At the r²SCAN level, W8Al3B (P422) shows a mass density of 14.91 g/cm^3, an average nearest-neighbor distance of 2.458 Å, a lattice parameter along the a axis of 5.962 Å, a lattice parameter c of 4.895 Å, a mean B–neighbor distance (10 nearest neighbors) of 2.460 Å and a mean Al–neighbor distance (10 nearest neighbors) of 2.560 Å.
At the r2SCAN+rVV10 level, LiSnSb (P3m1) shows a mass density of 5.030 g/cm^3, an average nearest-neighbor distance of 2.908 Å, a lattice parameter along the a axis of 4.234 Å and a mean bond length between the Sb site and its 6 nearest neighbours of 2.915 Å.